Simulation summary

formula; symmetry; functional; longitudinal sound velocity v_l (polycrystalline) [km s⁻¹]; v_t (polycrystal) [km s⁻¹]; θ_D from the mean sound velocity [K]
trigonal RhCo2; #164; GGA-PBE; 6.011; 3.300; 475.2